Formula  Space group  Case  Functional  Remark  Result
monoclinic HfO2(001) on amorphous SiO2  -  Si atom (bonded to 1 H at 1.48 Å and 4 O at 1.67 to 1.76 Å; bonded to the added H; 4.7 Å into the amorphous SiO2 from the interface) at interstitial H (charge -1; 4.7 Å into the amorphous SiO2 from the interface) in a stack  PBEsol ΔSCF on HSE06 geometries  atoms' shifts narrowly missed their lab check; one small model of the interface; the frozen core made Si's shifts 12% too large in test molecules  core-level Si 2p binding-energy shift (relative to the same atom without the defect) -2.13 eV; initial-state part of the Si 2p shift (relative to the same atom without the defect) -1.87 eV; final-state (screening) part of the Si 2p shift (relative to the same atom without the defect) -0.26 eV
oxygen interstitial (O_i) in the vicinity of the Al2O3–4H-SiC(0001) interface  -  0.4 Å into the amorphous Al2O3 from interface 2, the C face, (000-1), of 4H-SiC against Al2O3, bonded to 3 Si at charge +2, bonded to 2 Al + 1 C at charge -2  HSE  one site in one model; a metastable level; includes a wider rearrangement of the stack; the defect moves or rebonds away from this site; its depth differs with its charge; this method missed its lab check; includes rebonding  vertical level above valence band of 4H-SiC (charge +1 to +2) 1.14 eV; relaxation energy after the vertical transition (charge +1 to +2) 0.89 eV; mass-weighted displacement ΔQ between the charge states (+2/+1) 2.3 amu^½ Å
a bilayer of SnSSe (Se-Sn-S from the bottom) on SnSSe (S-Sn-Se from the bottom) in AbC BcA stacking  -  sites lettered from the bottom, anions in capitals  optB86b-vdW  not checked against measurements; sensitive to the choice of valence shells  energy relative to AbC AbC stacking 21.42 meV per unit cell; interlayer spacing between the facing atomic planes 3.152 Å
wurtzite GaN with In on 8.33% of the cation sites  -  (0001) film at +2% biaxial strain, one quasi-random Ga44In4N48 cell, uniform polarization reversal through the layered hexagonal structure  HSE06 on r2SCAN+rVV10 geometries  not checked against measurements  switching barrier 476.3 meV per formula unit
antipolar orthorhombic (Pbca) ZrO2 with Sn on 6.25% of the cation sites  -  clamped to the polar phase's (111) plane at -2% biaxial strain, in its own lowest orientation, one quasi-random Zr30Sn2O64 cell  r2SCAN+rVV10  -  volume per cation site 32.93 Å³; mean in-plane stress (positive if tensile) -7.2 GPa
ZB gallium arsenide  -  V(Ga)-S(As) pair, trigonal C_3v center, charge q = -2  HSE06 at r2SCAN's lattice  -  mean distance from S to 3 Ga neighbours (for the defect's S, 64-site cell, one k-point) 2.378 Å
Ga3AlP4  #215  point defect Si(i), ordered structure, atoms exchanged with the bulk elements  HSE  a lower state may be missing; not checked against measurements  formation energy with Fermi level at valence band top (charge +2) 2.25 eV
H interstitial near the HfO2/GaAs(110) interface  -  0.0 Å into the GaAs from interface 2, the lower (110) face of GaAs against HfO2, bonded to 1 H at charge +1, bonded to 1 Hf at charge -1  r²SCAN  one site in one model; a metastable level in HSE06; the defect moves or rebonds away from this site; the same calculation in HSE06 missed its lab check  transition level above valence band of GaAs (0/-1) 0.32 eV
reaction of H3O⁺(aq) with the GeO2 model cluster Ge(OH)3-OGe(OH)3 that hydrolyzes the Ge–O bond  -  2 additional explicit water molecules, 1 M etchant, associative mechanism  B3LYP-D4/C-PCM  this method missed its lab check; probably too high, as the hydronium must stay beside the bond  Gibbs energy rise at 25 °C (between the two points that set ωB97M-V's barrier) 39.4 kJ/mol
amorphous In-Zn oxide (In:Zn = 2:1)  -  O atom (bonded to 3 In and 2 Zn; to 2 In and 2 Zn without the defect; 3.89 Å from the defect) at an O vacancy (charge +2; the missing O was bonded to 4 In and 1 Zn; nearest metals In at 2.3 Å, In at 2.3 Å, Zn at 2.4 Å, In at 2.4 Å and In at 2.5 Å)  HSE06 on r2SCAN geometries  such values missed their lab check; a learned potential made the glass  quadrupole coupling C_Q of ¹⁷O -1.15 MHz
amorphous In-Zn oxide (In:Zn = 5:1)  -  In atom (bonded to 6 O; 3.84 Å from the defect) at an O vacancy (charge +2; the missing O was bonded to 2 In and 2 Zn; nearest metals Zn at 2.3 Å, In at 2.4 Å, In at 2.4 Å, Zn at 2.7 Å and In at 3.8 Å)  LAK on r2SCAN geometries  such values missed their lab check, which had only other elements; a learned potential made the glass  quadrupole coupling C_Q of ¹¹⁵In 180 MHz
InAlP2 (P-4m2) with Zn on 6.25% of the Al sites (6.8×10²⁰ cm⁻³)  -  ordered alloy, periodic array of neutral dopants, at the undoped r2SCAN lattice, no spin-orbit coupling  TASK on r2SCAN geometries  not checked against measurements  energy of the conduction valley at 0.21 of the way from Γ to Z relative to the band edge (undoped host) 0.113 eV; change on doping in the energy of the conduction valley at 0.21 of the way from Γ to Z relative to the band edge -0.012 eV; energy of the conduction valley at R relative to the band edge (undoped host) 0.117 eV; change on doping in the energy of the conduction valley at R relative to the band edge -0.028 eV
dissociative electron attachment to gas-phase TiCl4(PH3) yielding Cl⁻ and TiCl3(PH3)  -  -  CCSD(T)//ωB97X-D3(BJ)  not checked against measurements; some of this molecule's thresholds have a large triples correction  thermochemical threshold energy at 0 K -0.11 eV
pentatitanium trisilicide  #193  zirconium diffusion via vacancies, replacing titanium, with a titanium-site vacancy as its partner  optB86b-vdW on r2SCAN geometries  not checked against measurements; a structure wasn't relaxed in its final electronic state  solute-vacancy binding energy (positive if they attract) 0.02 eV
fluorine-terminated m-HfO2(-111) with a F surface density of 18.3 nm⁻²  -  reaction Hf* + 4 F* + 3 Zn(C2H5)2(g) → Hf vacancy + HfF(C2H5)3(g) + 3 ZnF(C2H5)(g) at a top Hf atom (originally bonded to 6 F; already out on the surface, 6.3 Å from its lattice site), after surface restructuring, in a cell of 1.31 nm²  HSE06-D3(BJ)//r2SCAN+rVV10  r2SCAN+rVV10 missed its lab check on which materials etch; the surface has many rebuilt forms, and lower ones may exist; the surface is metastable, as it has a lower form  overall reaction energy per atom removed 5.95 eV
homogeneous gas reaction in which PtCl2(CO) oxidatively adds GeH4 to afford PtH(GeH3)Cl2(CO)  -  -  PW6B95-D3(BJ) on a saddle from the learned potential OrbMol-v2  not checked against measurements; DFT didn't confirm this saddle  transition-state electronic energy relative to the separated reactants (singlet path, step 2 of 2) -93.3 kJ/mol